First-principles data

Al9NbTaTi (Cm) by DFT (PBE) (remark: doubtful: it includes the strain energy of another functional's geometry) -> ΔH_mix relative to TiNb2Al9 (C2/m) and TiTa2Al9 (C2/m) -0.405 meV atom⁻¹